Rh(111) with no preadsorbed species, loss peak (mostly the C-H stretch of CH3 bonded to N; the lower in wavenumber of 2 such) in the infrared difference spectrum (after less before, reacting groups only, field normal to the surface, 20 cm-1 line width) of the step NMe2* + H* → HNMe2 (earlier: HNMe2 dissociates at a bond to H), 1.0 nm² cell by r2SCAN+rVV10 (remark: such values missed their lab check in r2SCAN+rVV10; the product may have lower forms) => ν̃_harm 2831 cm⁻¹
amorphous SiO2 with a surface OH density of 4.1 nm⁻², band of the N-C stretch of CH3 bonded to N (mixed with the N-C stretch of CH2 bonded to C and N; the higher in wavenumber of 2 such; one mode per cell) at the reacting site before the step O-H* + O-Hf(NEtMe)3* → (O)2Hf(NEtMe)2* + HNEtMe (earlier: Hf(NEtMe)4 binds at O-H and loses NEtMe as HNEtMe), 1.5 nm² cell by DFT-PBEsol (remark: such values missed their lab check in r2SCAN+rVV10; one small patch, and a learned potential made the glass) => ν̃_harm 1132 cm⁻¹
monoclinic HfO2 (P21/c), Ti on Hf's site next to interstitial H, charge 0, C1 symmetry, local vibrational mode: the 2nd highest of 3, a bend or wag of H across its bond to O by DFT-r2SCAN => ν_harm 950 cm⁻¹, harmonic vibrational frequency with ¹⁸O substituted for ¹⁶O at an O site 0.98 Å from the defect H atom 948 cm⁻¹
Ir(111) with no preadsorbed species, band of the rock of CH3 bonded to C (mixed with the twist of CH2 bonded to C and Ir; the highest in wavenumber of 3 such; 2 modes per cell) at the reacting site after the step ZnEt* → Zn* + Et* (earlier: ZnEt2 dissociates at its bond to Et), 1.0 nm² cell by DFT-PBEsol (remark: such values missed their lab check in r2SCAN+rVV10; the product may have lower forms) => intensity-weighted harmonic frequency ΣI_iω_i/ΣI_i 1161 cm⁻¹
Ru(0001) with no preadsorbed species, band of the C-H stretch of CH bonded to two C and Ru (the lower in wavenumber of 2 such; 4 modes per cell) at the reacting site after the step RuCp2 → Ru(C5H5)* + C5H5*, 1.0 nm² cell by r2SCAN+rVV10 (remark: such values missed their lab check in r2SCAN+rVV10; the product may have lower forms) => intensity-weighted harmonic frequency ΣI_iω_i/ΣI_i 3159 cm⁻¹, ν_anh (Morse estimate) 3028 cm⁻¹, ν̃_harm with H replaced by ²H 2338 cm⁻¹
4H-silicon carbide (#186), P_C–Mg_Si complex, 4H polytype, charge +1, nearly C3v symmetry, local vibrational mode: the 3rd highest of 3, mostly of atoms other than the defect's Mg, 2-fold degenerate, in a phonon gap by DFT-r2SCAN (remark: its lab check passed, but had no case like this; the ground state's spin is unsure) => ν_harm 670 cm⁻¹, harmonic wavenumber for a supercell of 96 lattice sites with single-k-point sampling 696 cm⁻¹
adsorbate-free InAs(110), band of the In-N stretch of N bonded to two C and In (mixed with the skeletal bend at N bonded to two C and In; one mode per cell) at the reacting site after the step SiMe3(NMe2) → SiMe3* + NMe2*, 1.6 nm² cell by r2SCAN+rVV10 (remark: the product may have lower forms) => ν̃_harm 498 cm⁻¹, ν̃_harm with H replaced by ²H 440 cm⁻¹
Al(111) with no preadsorbed species, band of the antisymmetric Al-N stretch of N bonded to two Al and two C (mixed with the skeletal bend at N bonded to two Al and two C; one mode per cell) at the reacting site before the step SiMe3* → SiMe2* + Me* (earlier: SiMe3(NMe2) dissociates at its bond to NMe2), 1.1 nm² cell by DFT-PBEsol (remark: such values missed their lab check in r2SCAN+rVV10) => ν̃_harm 399 cm⁻¹
cuprite (copper(I) oxide), H_i, charge +1, Cs symmetry, local vibrational mode: the 3rd highest of 6 found about its light atoms, a bend or wag of H across its bond to O by HSE06 at r2SCAN's lattice (remark: the structure may be metastable in r2SCAN) => ν_harm 835 cm⁻¹
MgO (Fm-3m), interstitial O, charge 0, D3d symmetry, local vibrational mode: the only one, mainly a stretch of O-O by HSE06 at r2SCAN's lattice (remark: its lab check passed, but had no case like this) => ν_harm 1189 cm⁻¹
NH2/NH-terminated β-Si3N4(0001) (6.0 NH2 nm⁻², 6.0 NH nm⁻²), gain peak (mostly the symmetric N-H stretch of hydrogen-bonded NH2 bonded to Hf and Si) in the infrared difference spectrum (after less before, reacting groups only, field normal to the surface, 20 cm-1 line width) of the step N-H* + HfCl4 → N-HfCl3* + HCl, 1.5 nm² cell by r2SCAN+rVV10 (remark: such values missed their lab check in r2SCAN+rVV10; the product may have lower forms) => ν̃_harm 3374 cm⁻¹
hydroxylated hexagonal La2O3(0001), with 10.0 OH per nm², band of the bend of OH bonded to three La (mixed with the bend of OH bonded to Hf and La; the 2nd highest in wavenumber of 4 such; one mode per cell) at the reacting site after the step O-H* + O-HfCl3* → (O)2HfCl2* + HCl (earlier: HfCl4 binds at O-H and loses Cl as HCl), 1.2 nm² cell by DFT-PBEsol (remark: such values missed their lab check in r2SCAN+rVV10; one of several forms of this termination; the product may have lower forms) => ν̃_harm 824 cm⁻¹
cubic aluminum arsenide, V_Al–O_As complex, charge 0, C3v symmetry, local vibrational mode: the 3rd highest of 5, mostly of atoms other than the defect's O, 2-fold degenerate, in a phonon gap by RPBE at r2SCAN's lattice (remark: its lab check passed, but had no case like this; the ground state's spin is unsure) => harmonic wavenumber for a supercell of 64 lattice sites with single-k-point sampling 314 cm⁻¹
(001) face of silicon (2×1 structure, rest of the surface covered with H), band of the symmetric C-H stretch of CH3 bonded to Si (one mode per cell) at the reacting site after the step SiH3CH3(g) → SiH3* + CH3* (at the two atoms of one dimer (bare Si and bare Ge)), 2.4 nm² cell by DFT-PBEsol (remark: the product may have lower forms) => ν̃_harm 2947 cm⁻¹
wurtzite gallium(III) nitride, Si_Ga–Mg_Ga complex, charge 0, C1 symmetry, local vibrational mode: the 2nd highest of 9, mainly a stretch of N-Si by HSE06 at r2SCAN's lattice (remark: may lie within the host's longitudinal optical band) => ν_harm 780 cm⁻¹
amorphous InGaZnO4 with 6.9 OH per nm², band of the bend of OH bonded to Ga and In (the highest in wavenumber of 4 such; one mode per cell) at the reacting site before the step O-H* + O-WF5* → (O)2WF4* + HF (earlier: WF6 binds at O-H and loses F as HF), 1.2 nm² cell by DFT-PBEsol (remark: such values missed their lab check in r2SCAN+rVV10; one small patch, and a learned potential made the glass) => ν̃_harm 1127 cm⁻¹